Computed values

| compound | case | method | remark | net Mo growth per cycle (300 °C) [atoms/nm²] | net Mo growth per cycle (400 °C) [atoms/nm²] |
|---|---|---|---|---|---|
| thermal ALD of Mo on Mo(110) from MoH2(EtCp)2, then (CH3)3CNH2 | doses: 10 Pa for 2 s then 100 Pa for 10 s, with 5 s purges | a mean-field microkinetic model on rev-vdW-DF2 (worse than guessing on published processes) | this model missed its lab check; the precursor already loosens a ligand as it lands; the model has no sink for the precursor's carbon, so any that stays limits growth; no growth of Mo, with solid C favoured; that may be false, as this functional puts deposition too far uphill | 0.00 | 0.00 |